Relaxed structures from a DFT study of Be at the Σ5 (310)[001] symmetric tilt grain boundary in fcc Cu

They can include metastable forms and reference structures, such as a clean host or a free molecule. Learned potentials proposed many of the starting structures, and made any amorphous part.

A slab (BeCu159), relaxed in r2SCAN with the first 24 atoms held:
160
Lattice="7.1513 5.6536 0 -7.1513 5.6536 0 0 0 35.08" pbc="T T F"
Cu -0.896 1.426 16.55
Cu -4.472 7.081 16.55
Cu -0.896 7.08 16.55
Cu 2.679 7.08 16.55
Cu -2.684 3.153 16.962
Cu 0.891 3.153 16.962
Cu -2.684 8.807 16.962
Cu 0.891 8.807 16.962
Cu 0.891 0.918 18.105
Cu -4.472 4.739 18.09
Cu -0.896 4.739 18.09
Cu 2.679 4.74 18.09
Cu -2.684 6.572 18.105
Cu 0.891 6.572 18.105
Cu 4.467 6.572 18.105
Cu -0.896 10.393 18.09
Cu -2.684 3.146 19.253
Cu 0.891 3.147 19.253
Cu -2.684 8.8 19.253
Cu 0.891 8.8 19.253
Cu -0.896 1.416 19.671
Cu -4.472 7.071 19.671
Cu -0.896 7.07 19.671
Cu 2.679 7.07 19.671
Cu -4.465 4.875 6.498
Cu -0.89 4.875 6.497
Cu 2.686 4.875 6.498
Cu -0.889 10.528 6.497
Cu 0.898 0.875 7.001
Cu -2.677 6.528 7.001
Cu 0.898 6.528 7.001
Cu 4.474 6.528 7.001
Cu -0.89 2.561 7.477
Cu 2.686 2.561 7.477
Cu -0.889 8.215 7.477
Cu 2.686 8.215 7.477
Cu -2.677 4.228 8.012
Cu 0.898 4.228 8.012
Cu 4.474 4.228 8.012
Cu 0.898 9.881 8.013
Cu -4.466 5.982 8.636
Cu -0.89 5.982 8.636
Cu 2.686 5.982 8.636
Cu 6.261 5.982 8.636
Cu 0.897 2.029 9.193
Cu -2.679 7.682 9.193
Cu 0.897 7.682 9.193
Cu 4.473 7.682 9.193
Cu -4.467 3.711 9.75
Cu -0.891 3.711 9.75
Cu 2.684 3.711 9.75
Cu -0.891 9.364 9.75
Cu -6.255 5.393 10.312
Cu -2.679 5.393 10.312
Cu 0.896 5.394 10.312
Cu 4.472 5.393 10.312
Cu -0.891 1.437 10.884
Cu -4.467 7.091 10.884
Cu -0.891 7.09 10.884
Cu 2.684 7.09 10.884
Cu -2.68 3.133 11.454
Cu 0.896 3.133 11.454
Cu -2.68 8.787 11.454
Cu 0.896 8.787 11.454
Cu -4.468 4.828 12.017
Cu -0.892 4.828 12.018
Cu 2.683 4.828 12.017
Cu -0.892 10.482 12.017
Cu 0.895 0.863 12.578
Cu -2.68 6.517 12.579
Cu 0.895 6.517 12.579
Cu 4.471 6.517 12.578
Cu -0.893 2.563 13.145
Cu 2.683 2.563 13.145
Cu -0.893 8.216 13.145
Cu 2.682 8.216 13.145
Cu -2.683 4.262 13.719
Cu 0.893 4.261 13.718
Cu 4.469 4.262 13.718
Cu 0.893 9.915 13.718
Cu -4.471 5.955 14.285
Cu -0.895 5.955 14.285
Cu 2.68 5.954 14.284
Cu 6.256 5.955 14.285
Cu 0.892 1.978 14.824
Cu -2.683 7.631 14.825
Cu 0.892 7.631 14.825
Cu 4.468 7.631 14.824
Cu -4.472 3.718 15.404
Cu -0.896 3.718 15.403
Cu 2.679 3.718 15.404
Cu -0.896 9.372 15.404
Cu -6.259 5.379 16.005
Cu -2.684 5.379 16.006
Cu 0.892 5.379 16.006
Cu 4.468 5.379 16.006
Cu -6.259 5.373 20.2
Cu -2.684 5.373 20.2
Cu 0.89 5.373 20.201
Cu 4.465 5.373 20.2
Cu -4.472 3.712 20.802
Cu -0.897 3.713 20.801
Cu 2.679 3.712 20.802
Cu -0.897 9.366 20.802
Cu 0.893 1.971 21.392
Cu -2.682 7.622 21.394
Cu 0.89 7.622 21.394
Cu 4.467 7.625 21.393
Cu -4.469 5.944 21.931
Cu -0.895 5.944 21.935
Cu 2.68 5.945 21.931
Cu 6.257 5.949 21.923
Cu -2.682 4.255 22.488
Cu 0.894 4.256 22.488
Cu 4.468 4.254 22.485
Cu 0.894 9.908 22.486
Cu -0.893 2.563 23.067
Cu 2.683 2.558 23.067
Cu -0.894 8.212 23.07
Cu 2.681 8.212 23.066
Cu 0.894 0.86 23.633
Cu -2.682 6.511 23.642
Cu 0.893 6.511 23.642
Cu 4.469 6.514 23.633
Cu -4.472 4.82 24.194
Cu -0.894 4.822 24.201
Cu 2.684 4.82 24.194
Cu -0.894 10.484 24.174
Cu -2.686 3.126 24.763
Cu 0.898 3.127 24.763
Cu -2.687 8.776 24.762
Cu 0.899 8.776 24.762
Cu -0.893 1.441 25.328
Cu -4.472 7.091 25.337
Cu -0.893 7.09 25.345
Cu 2.686 7.09 25.336
Cu -6.257 5.414 25.891
Cu -2.694 5.404 25.894
Cu 0.906 5.404 25.894
Cu 4.47 5.413 25.891
Cu -4.481 3.71 26.447
Cu -0.893 3.716 26.44
Cu 2.696 3.711 26.447
Cu -0.892 9.38 26.392
Cu 0.896 1.965 27.064
Cu -2.683 7.586 27.091
Cu 0.9 7.586 27.092
Cu 4.473 7.618 27.064
Cu -4.499 5.928 27.619
Cu 2.714 5.928 27.618
Cu -0.892 5.958 27.617
Cu 6.259 5.953 27.601
Cu 4.546 4.194 28.071
Cu -2.68 4.264 28.078
Cu 0.896 4.265 28.077
Cu 0.823 9.848 28.072
Be -0.892 8.221 28.251
Cu -0.891 2.61 28.578
Cu 2.677 2.61 28.58
Cu 2.691 8.262 28.58

A slab (Cu159), relaxed in r2SCAN with the first 24 atoms held:
159
Lattice="7.1513 5.6536 0 -7.1513 5.6536 0 0 0 35.08" pbc="T T F"
Cu -0.896 1.427 16.55
Cu -4.472 7.08 16.55
Cu -0.896 7.08 16.55
Cu 2.679 7.08 16.55
Cu -2.684 3.153 16.962
Cu 0.891 3.153 16.962
Cu -2.684 8.807 16.962
Cu 0.891 8.807 16.962
Cu 0.891 0.918 18.105
Cu -4.472 4.74 18.09
Cu -0.896 4.74 18.09
Cu 2.679 4.74 18.09
Cu -2.684 6.572 18.105
Cu 0.891 6.572 18.105
Cu 4.467 6.572 18.105
Cu -0.896 10.393 18.09
Cu -2.684 3.146 19.253
Cu 0.891 3.147 19.253
Cu -2.684 8.8 19.253
Cu 0.891 8.8 19.253
Cu -0.896 1.417 19.671
Cu -4.472 7.07 19.671
Cu -0.896 7.07 19.671
Cu 2.679 7.07 19.671
Cu -4.466 4.873 6.495
Cu -0.89 4.872 6.496
Cu 2.685 4.873 6.495
Cu -0.89 10.526 6.496
Cu 0.898 0.873 6.999
Cu -2.678 6.526 7
Cu 0.898 6.526 6.999
Cu 4.473 6.526 6.999
Cu -0.89 2.559 7.476
Cu 2.686 2.56 7.476
Cu -0.89 8.213 7.476
Cu 2.685 8.213 7.475
Cu -2.678 4.226 8.011
Cu 0.898 4.226 8.011
Cu 4.473 4.226 8.011
Cu 0.898 9.879 8.011
Cu -4.467 5.98 8.634
Cu -0.891 5.981 8.635
Cu 2.685 5.98 8.634
Cu 6.26 5.981 8.634
Cu 0.897 2.027 9.192
Cu -2.679 7.681 9.192
Cu 0.896 7.681 9.192
Cu 4.472 7.68 9.192
Cu -4.468 3.709 9.749
Cu -0.892 3.709 9.749
Cu 2.684 3.709 9.749
Cu -0.892 9.363 9.749
Cu -6.256 5.392 10.311
Cu -2.68 5.392 10.311
Cu 0.896 5.392 10.311
Cu 4.471 5.392 10.311
Cu -0.892 1.435 10.882
Cu -4.468 7.089 10.883
Cu -0.892 7.089 10.883
Cu 2.683 7.089 10.882
Cu -2.681 3.132 11.453
Cu 0.896 3.132 11.453
Cu -2.681 8.786 11.453
Cu 0.895 8.786 11.453
Cu -4.468 4.827 12.017
Cu -0.893 4.827 12.017
Cu 2.683 4.827 12.017
Cu -0.893 10.48 12.017
Cu 0.895 0.862 12.578
Cu -2.681 6.515 12.578
Cu 0.895 6.515 12.578
Cu 4.47 6.516 12.578
Cu -0.894 2.561 13.143
Cu 2.682 2.562 13.144
Cu -0.894 8.215 13.144
Cu 2.682 8.215 13.144
Cu -2.683 4.26 13.717
Cu 0.893 4.261 13.718
Cu 4.469 4.26 13.718
Cu 0.893 9.914 13.718
Cu -4.472 5.954 14.285
Cu -0.896 5.954 14.284
Cu 2.68 5.954 14.285
Cu 6.255 5.954 14.284
Cu 0.892 1.977 14.824
Cu -2.684 7.63 14.824
Cu 0.892 7.631 14.824
Cu 4.467 7.63 14.825
Cu -4.472 3.717 15.403
Cu -0.896 3.717 15.403
Cu 2.679 3.717 15.403
Cu -0.896 9.371 15.404
Cu -6.259 5.379 16.006
Cu -2.683 5.379 16.005
Cu 0.892 5.379 16.005
Cu 4.468 5.379 16.005
Cu -6.261 5.373 20.2
Cu -2.686 5.373 20.199
Cu 0.893 5.373 20.199
Cu 4.467 5.373 20.199
Cu -4.473 3.713 20.802
Cu -0.897 3.714 20.801
Cu 2.68 3.712 20.803
Cu -0.896 9.364 20.807
Cu 0.892 1.97 21.395
Cu -2.683 7.623 21.393
Cu 0.893 7.623 21.392
Cu 4.468 7.624 21.394
Cu -4.471 5.946 21.933
Cu -0.894 5.945 21.929
Cu 2.682 5.945 21.934
Cu 6.257 5.944 21.933
Cu -2.684 4.258 22.487
Cu 0.896 4.258 22.487
Cu 4.471 4.256 22.491
Cu 0.893 9.909 22.491
Cu -0.894 2.565 23.063
Cu 2.683 2.561 23.068
Cu -0.894 8.211 23.072
Cu 2.68 8.215 23.069
Cu 0.892 0.86 23.638
Cu -2.681 6.515 23.637
Cu 0.891 6.516 23.636
Cu 4.47 6.514 23.638
Cu -4.472 4.824 24.2
Cu -0.895 4.828 24.193
Cu 2.683 4.824 24.199
Cu -0.895 10.47 24.201
Cu -2.685 3.133 24.759
Cu 0.895 3.134 24.76
Cu -2.676 8.781 24.767
Cu 0.886 8.782 24.767
Cu -0.894 1.444 25.319
Cu -4.471 7.096 25.331
Cu -0.895 7.106 25.348
Cu 2.682 7.097 25.331
Cu -6.266 5.407 25.891
Cu -2.683 5.421 25.891
Cu 0.895 5.421 25.891
Cu 4.477 5.407 25.891
Cu -4.469 3.713 26.441
Cu -0.893 3.703 26.432
Cu 2.683 3.714 26.441
Cu -0.893 9.331 26.509
Cu 0.89 1.955 27.055
Cu -2.65 7.634 27.075
Cu 0.864 7.634 27.075
Cu 4.477 7.609 27.055
Cu -0.893 5.931 27.558
Cu 6.258 5.939 27.589
Cu -4.447 5.961 27.6
Cu 2.661 5.961 27.6
Cu -2.672 4.257 28.072
Cu 0.887 4.257 28.073
Cu 4.452 4.277 28.057
Cu 0.914 9.93 28.057
Cu -0.892 2.597 28.575
Cu 2.667 2.607 28.564
Cu 2.699 8.26 28.563

A slab (BeCu159), relaxed in r2SCAN with the first 24 atoms held:
160
Lattice="7.1513 5.6536 0 -7.1513 5.6536 0 0 0 35.08" pbc="T T F"
Cu -0.896 1.426 16.55
Cu -4.472 7.081 16.55
Cu -0.896 7.08 16.55
Cu 2.679 7.08 16.55
Cu -2.684 3.153 16.962
Cu 0.891 3.153 16.962
Cu -2.684 8.807 16.962
Cu 0.891 8.807 16.962
Cu 0.891 0.918 18.105
Cu -4.472 4.739 18.09
Cu -0.896 4.739 18.09
Cu 2.679 4.74 18.09
Cu -2.684 6.572 18.105
Cu 0.891 6.572 18.105
Cu 4.467 6.572 18.105
Cu -0.896 10.393 18.09
Cu -2.684 3.146 19.253
Cu 0.891 3.147 19.253
Cu -2.684 8.8 19.253
Cu 0.891 8.8 19.253
Cu -0.896 1.416 19.671
Cu -4.472 7.071 19.671
Cu -0.896 7.07 19.671
Cu 2.679 7.07 19.671
Cu -4.465 4.873 6.497
Cu -0.889 4.873 6.497
Cu 2.687 4.873 6.497
Cu -0.889 10.527 6.497
Cu 0.899 0.873 7.001
Cu -2.677 6.527 7.001
Cu 0.899 6.527 7.001
Cu 4.475 6.527 7.001
Cu -0.889 2.56 7.478
Cu 2.687 2.56 7.478
Cu -0.889 8.214 7.477
Cu 2.687 8.214 7.477
Cu -2.677 4.226 8.013
Cu 0.899 4.227 8.013
Cu 4.474 4.227 8.013
Cu 0.899 9.88 8.012
Cu -4.465 5.981 8.636
Cu -0.89 5.981 8.636
Cu 2.686 5.981 8.636
Cu 6.261 5.981 8.636
Cu 0.897 2.027 9.193
Cu -2.678 7.681 9.193
Cu 0.898 7.681 9.193
Cu 4.473 7.681 9.193
Cu -4.467 3.709 9.75
Cu -0.891 3.71 9.751
Cu 2.685 3.709 9.751
Cu -0.891 9.363 9.75
Cu -6.255 5.392 10.312
Cu -2.679 5.392 10.312
Cu 0.896 5.392 10.312
Cu 4.472 5.392 10.312
Cu -0.891 1.436 10.884
Cu -4.467 7.09 10.884
Cu -0.891 7.09 10.884
Cu 2.685 7.09 10.884
Cu -2.68 3.132 11.454
Cu 0.896 3.132 11.454
Cu -2.68 8.786 11.454
Cu 0.896 8.786 11.454
Cu -4.468 4.827 12.017
Cu -0.892 4.827 12.018
Cu 2.684 4.827 12.017
Cu -0.892 10.481 12.017
Cu 0.895 0.862 12.579
Cu -2.68 6.516 12.579
Cu 0.895 6.516 12.579
Cu 4.471 6.516 12.579
Cu -0.893 2.562 13.145
Cu 2.683 2.562 13.145
Cu -0.893 8.216 13.145
Cu 2.683 8.216 13.145
Cu -2.682 4.261 13.718
Cu 0.894 4.261 13.718
Cu 4.469 4.261 13.718
Cu 0.893 9.915 13.718
Cu -4.471 5.954 14.285
Cu -0.895 5.954 14.285
Cu 2.68 5.954 14.285
Cu 6.256 5.954 14.284
Cu 0.892 1.977 14.824
Cu -2.683 7.631 14.825
Cu 0.892 7.631 14.825
Cu 4.468 7.631 14.824
Cu -4.472 3.717 15.404
Cu -0.896 3.718 15.403
Cu 2.68 3.718 15.404
Cu -0.896 9.371 15.403
Cu -6.259 5.379 16.005
Cu -2.684 5.379 16.005
Cu 0.892 5.379 16.006
Cu 4.468 5.379 16.006
Cu -6.261 5.373 20.201
Cu -2.686 5.373 20.199
Cu 0.892 5.373 20.199
Cu 4.468 5.373 20.201
Cu -4.473 3.712 20.802
Cu -0.897 3.715 20.8
Cu 2.68 3.712 20.802
Cu -0.897 9.367 20.8
Cu 0.891 1.971 21.393
Cu -2.685 7.623 21.391
Cu 0.893 7.623 21.391
Cu 4.469 7.624 21.393
Cu -4.475 5.944 21.931
Cu -0.895 5.947 21.93
Cu 2.686 5.944 21.93
Cu 6.257 5.943 21.934
Cu -2.685 4.257 22.486
Cu 0.896 4.258 22.487
Cu 4.472 4.251 22.491
Cu 0.892 9.905 22.491
Cu -0.894 2.562 23.064
Cu 2.68 2.559 23.067
Cu -0.894 8.213 23.064
Cu 2.683 8.212 23.066
Cu 0.89 0.857 23.638
Cu -2.689 6.515 23.63
Cu 0.901 6.514 23.63
Cu 4.474 6.51 23.638
Cu -4.478 4.82 24.195
Cu -0.895 4.824 24.186
Cu 2.689 4.82 24.196
Cu -0.894 10.467 24.202
Cu -2.685 3.129 24.758
Cu 0.896 3.129 24.758
Cu -2.685 8.771 24.773
Cu 0.898 8.771 24.773
Cu -0.894 1.447 25.329
Cu -4.478 7.091 25.336
Cu -0.893 7.091 25.326
Cu 2.692 7.091 25.335
Cu -6.267 5.406 25.899
Cu -2.683 5.416 25.879
Cu 0.895 5.416 25.878
Cu 4.478 5.406 25.899
Cu -4.466 3.716 26.447
Cu -0.894 3.743 26.436
Cu 2.68 3.716 26.446
Cu -0.893 9.342 26.449
Cu 0.883 1.98 27.056
Cu -2.683 7.548 27.089
Cu 0.899 7.55 27.088
Cu 4.483 7.633 27.056
Be -0.893 5.956 27.367
Cu -4.508 5.938 27.616
Cu 2.722 5.938 27.616
Cu 6.259 5.944 27.601
Cu 4.496 4.21 28.076
Cu -2.624 4.334 28.061
Cu 0.838 4.335 28.059
Cu 0.871 9.865 28.077
Cu -0.893 2.613 28.573
Cu 2.65 2.628 28.572
Cu -0.892 8.125 28.551
Cu 2.716 8.279 28.574

A slab (Cu159), relaxed in r2SCAN with the first 24 atoms held:
159
Lattice="7.1513 5.6536 0 -7.1513 5.6536 0 0 0 35.08" pbc="T T F"
Cu -0.896 1.427 16.55
Cu -4.472 7.08 16.55
Cu -0.896 7.08 16.55
Cu 2.679 7.08 16.55
Cu -2.684 3.153 16.962
Cu 0.891 3.153 16.962
Cu -2.684 8.807 16.962
Cu 0.891 8.807 16.962
Cu 0.891 0.918 18.105
Cu -4.472 4.74 18.09
Cu -0.896 4.74 18.09
Cu 2.679 4.74 18.09
Cu -2.684 6.572 18.105
Cu 0.891 6.572 18.105
Cu 4.467 6.572 18.105
Cu -0.896 10.393 18.09
Cu -2.684 3.146 19.253
Cu 0.891 3.147 19.253
Cu -2.684 8.8 19.253
Cu 0.891 8.8 19.253
Cu -0.896 1.417 19.671
Cu -4.472 7.07 19.671
Cu -0.896 7.07 19.671
Cu 2.679 7.07 19.671
Cu -4.466 4.873 6.497
Cu -0.89 4.873 6.498
Cu 2.686 4.873 6.497
Cu -0.89 10.527 6.497
Cu 0.898 0.873 7.001
Cu -2.677 6.527 7.001
Cu 0.898 6.527 7.001
Cu 4.474 6.527 7.001
Cu -0.89 2.56 7.478
Cu 2.686 2.56 7.477
Cu -0.89 8.213 7.478
Cu 2.685 8.214 7.477
Cu -2.678 4.226 8.012
Cu 0.898 4.226 8.012
Cu 4.474 4.226 8.012
Cu 0.898 9.88 8.013
Cu -4.466 5.981 8.636
Cu -0.891 5.981 8.636
Cu 2.685 5.981 8.636
Cu 6.261 5.981 8.636
Cu 0.897 2.027 9.193
Cu -2.679 7.681 9.193
Cu 0.897 7.681 9.193
Cu 4.472 7.681 9.193
Cu -4.468 3.709 9.75
Cu -0.892 3.709 9.751
Cu 2.684 3.709 9.75
Cu -0.892 9.363 9.751
Cu -6.255 5.392 10.312
Cu -2.68 5.392 10.312
Cu 0.896 5.392 10.312
Cu 4.471 5.392 10.312
Cu -0.892 1.435 10.884
Cu -4.467 7.089 10.884
Cu -0.892 7.089 10.884
Cu 2.684 7.089 10.884
Cu -2.68 3.132 11.454
Cu 0.895 3.132 11.454
Cu -2.68 8.786 11.454
Cu 0.895 8.785 11.454
Cu -4.468 4.827 12.018
Cu -0.892 4.827 12.017
Cu 2.683 4.826 12.018
Cu -0.892 10.48 12.018
Cu 0.895 0.862 12.579
Cu -2.681 6.515 12.579
Cu 0.895 6.515 12.579
Cu 4.47 6.515 12.579
Cu -0.894 2.562 13.145
Cu 2.682 2.562 13.145
Cu -0.893 8.215 13.145
Cu 2.682 8.215 13.145
Cu -2.683 4.261 13.719
Cu 0.893 4.261 13.718
Cu 4.469 4.26 13.719
Cu 0.893 9.914 13.718
Cu -4.471 5.954 14.285
Cu -0.896 5.954 14.285
Cu 2.68 5.954 14.285
Cu 6.256 5.954 14.285
Cu 0.892 1.977 14.825
Cu -2.684 7.631 14.825
Cu 0.892 7.631 14.825
Cu 4.468 7.63 14.825
Cu -4.472 3.718 15.404
Cu -0.896 3.717 15.404
Cu 2.679 3.718 15.403
Cu -0.896 9.371 15.404
Cu -6.259 5.379 16.005
Cu -2.683 5.379 16.006
Cu 0.892 5.379 16.005
Cu 4.468 5.379 16.005
Cu -6.26 5.373 20.201
Cu -2.684 5.373 20.2
Cu 0.891 5.373 20.2
Cu 4.466 5.373 20.2
Cu -4.472 3.713 20.802
Cu -0.896 3.712 20.8
Cu 2.679 3.712 20.802
Cu -0.896 9.366 20.803
Cu 0.895 1.97 21.392
Cu -2.682 7.623 21.394
Cu 0.892 7.623 21.395
Cu 4.467 7.624 21.392
Cu -4.467 5.945 21.933
Cu -0.893 5.942 21.933
Cu 2.68 5.944 21.933
Cu 6.257 5.946 21.933
Cu -2.682 4.255 22.488
Cu 0.894 4.255 22.488
Cu 4.471 4.255 22.487
Cu 0.894 9.909 22.487
Cu -0.894 2.561 23.064
Cu 2.685 2.561 23.069
Cu -0.894 8.21 23.07
Cu 2.679 8.213 23.07
Cu 0.897 0.864 23.635
Cu -2.679 6.513 23.642
Cu 0.889 6.512 23.641
Cu 4.465 6.516 23.635
Cu -4.47 4.822 24.193
Cu -0.896 4.822 24.201
Cu 2.681 4.822 24.193
Cu -0.895 10.476 24.191
Cu -2.68 3.127 24.761
Cu 0.891 3.128 24.762
Cu -2.678 8.781 24.761
Cu 0.889 8.78 24.762
Cu -0.892 1.439 25.325
Cu -4.46 7.095 25.336
Cu 2.672 7.095 25.336
Cu -0.894 7.073 25.355
Cu -6.259 5.414 25.882
Cu -2.661 5.413 25.898
Cu 0.874 5.413 25.899
Cu 4.473 5.414 25.882
Cu -4.461 3.716 26.432
Cu -0.893 3.729 26.445
Cu 2.677 3.716 26.433
Cu -0.892 9.351 26.434
Cu 0.892 1.953 27.061
Cu -2.647 7.602 27.058
Cu 0.865 7.602 27.059
Cu 4.477 7.607 27.06
Cu -4.456 5.941 27.586
Cu 2.672 5.942 27.586
Cu 6.258 5.93 27.594
Cu -2.681 4.237 28.056
Cu 0.899 4.235 28.058
Cu 4.457 4.258 28.063
Cu 0.912 9.912 28.063
Cu -0.892 2.59 28.57
Cu 2.704 2.581 28.559
Cu 2.665 8.236 28.558
Cu -0.891 8.341 28.595

A slab (BeCu159), relaxed in r2SCAN with the first 24 atoms held:
160
Lattice="7.1513 5.6536 0 -7.1513 5.6536 0 0 0 35.08" pbc="T T F"
Cu -0.896 1.426 16.55
Cu -4.472 7.081 16.55
Cu -0.896 7.08 16.55
Cu 2.679 7.08 16.55
Cu -2.684 3.153 16.962
Cu 0.891 3.153 16.962
Cu -2.684 8.807 16.962
Cu 0.891 8.807 16.962
Cu 0.891 0.918 18.105
Cu -4.472 4.739 18.09
Cu -0.896 4.739 18.09
Cu 2.679 4.74 18.09
Cu -2.684 6.572 18.105
Cu 0.891 6.572 18.105
Cu 4.467 6.572 18.105
Cu -0.896 10.393 18.09
Cu -2.684 3.146 19.253
Cu 0.891 3.147 19.253
Cu -2.684 8.8 19.253
Cu 0.891 8.8 19.253
Cu -0.896 1.416 19.671
Cu -4.472 7.071 19.671
Cu -0.896 7.07 19.671
Cu 2.679 7.07 19.671
Cu -4.465 4.873 6.497
Cu -0.89 4.873 6.498
Cu 2.687 4.873 6.498
Cu -0.89 10.527 6.497
Cu 0.899 0.873 7.001
Cu -2.677 6.527 7.001
Cu 0.899 6.527 7.001
Cu 4.475 6.527 7.001
Cu -0.889 2.56 7.477
Cu 2.687 2.56 7.477
Cu -0.889 8.213 7.477
Cu 2.687 8.213 7.477
Cu -2.677 4.226 8.012
Cu 0.899 4.226 8.012
Cu 4.475 4.226 8.012
Cu 0.899 9.88 8.012
Cu -4.465 5.981 8.636
Cu -0.89 5.981 8.636
Cu 2.686 5.981 8.636
Cu 6.261 5.981 8.636
Cu 0.897 2.027 9.193
Cu -2.678 7.681 9.193
Cu 0.897 7.681 9.193
Cu 4.473 7.681 9.194
Cu -4.467 3.709 9.751
Cu -0.891 3.709 9.75
Cu 2.685 3.709 9.75
Cu -0.891 9.363 9.75
Cu -6.255 5.392 10.312
Cu -2.679 5.392 10.312
Cu 0.896 5.392 10.312
Cu 4.472 5.392 10.312
Cu -0.891 1.436 10.884
Cu -4.467 7.089 10.884
Cu -0.891 7.089 10.884
Cu 2.684 7.089 10.884
Cu -2.68 3.132 11.454
Cu 0.896 3.132 11.454
Cu -2.68 8.786 11.454
Cu 0.896 8.786 11.454
Cu -4.467 4.827 12.018
Cu -0.892 4.827 12.018
Cu 2.684 4.827 12.017
Cu -0.892 10.48 12.017
Cu 0.895 0.862 12.578
Cu -2.68 6.516 12.579
Cu 0.895 6.516 12.578
Cu 4.471 6.516 12.578
Cu -0.893 2.562 13.145
Cu 2.683 2.562 13.145
Cu -0.893 8.216 13.145
Cu 2.683 8.216 13.145
Cu -2.682 4.261 13.719
Cu 0.894 4.261 13.718
Cu 4.469 4.261 13.718
Cu 0.893 9.915 13.718
Cu -4.471 5.954 14.285
Cu -0.895 5.954 14.285
Cu 2.68 5.954 14.284
Cu 6.256 5.954 14.284
Cu 0.892 1.977 14.824
Cu -2.683 7.63 14.825
Cu 0.892 7.631 14.824
Cu 4.468 7.63 14.824
Cu -4.472 3.717 15.403
Cu -0.896 3.717 15.403
Cu 2.68 3.717 15.404
Cu -0.896 9.371 15.403
Cu -6.259 5.379 16.006
Cu -2.684 5.379 16.006
Cu 0.892 5.379 16.006
Cu 4.468 5.379 16.005
Cu -6.258 5.372 20.198
Cu -2.685 5.373 20.2
Cu 0.889 5.372 20.199
Cu 4.467 5.373 20.201
Cu -4.472 3.711 20.802
Cu -0.897 3.711 20.802
Cu 2.679 3.714 20.801
Cu -0.897 9.368 20.801
Cu 0.894 1.969 21.393
Cu -2.684 7.624 21.393
Cu 0.89 7.623 21.393
Cu 4.468 7.623 21.391
Cu -4.469 5.942 21.931
Cu -0.897 5.942 21.932
Cu 2.678 5.946 21.929
Cu 6.261 5.946 21.929
Cu -2.682 4.251 22.49
Cu 0.892 4.254 22.486
Cu 4.469 4.256 22.489
Cu 0.895 9.907 22.486
Cu -0.89 2.558 23.067
Cu 2.684 2.559 23.066
Cu -0.896 8.213 23.065
Cu 2.679 8.211 23.067
Cu 0.905 0.858 23.639
Cu -2.683 6.507 23.633
Cu 0.882 6.511 23.639
Cu 4.47 6.515 23.629
Cu -4.47 4.816 24.199
Cu -0.895 4.816 24.2
Cu 2.677 4.825 24.185
Cu -0.889 10.478 24.185
Cu -2.683 3.121 24.767
Cu 0.902 3.12 24.762
Cu -2.682 8.774 24.769
Cu 0.886 8.774 24.762
Cu -0.88 1.439 25.327
Cu -0.918 7.098 25.35
Cu 2.668 7.092 25.327
Cu -4.445 7.097 25.35
Cu -6.248 5.408 25.894
Cu -2.683 5.416 25.895
Cu 0.884 5.407 25.894
Cu 4.469 5.425 25.867
Cu -4.48 3.694 26.441
Cu -0.882 3.694 26.441
Cu 2.696 3.713 26.421
Cu -0.907 9.367 26.42
Be -2.68 7.626 26.934
Cu 0.932 1.946 27.087
Cu 0.859 7.599 27.085
Cu 4.471 7.598 27.061
Cu -4.424 5.919 27.585
Cu -0.938 5.92 27.584
Cu 2.67 5.95 27.588
Cu 6.271 5.951 27.588
Cu 4.471 4.286 28.031
Cu -2.68 4.219 28.074
Cu 0.931 4.226 28.069
Cu 0.859 9.879 28.07
Cu 2.875 2.522 28.484
Cu -1.086 8.174 28.483
Cu -0.884 2.592 28.573
Cu 2.674 8.245 28.573
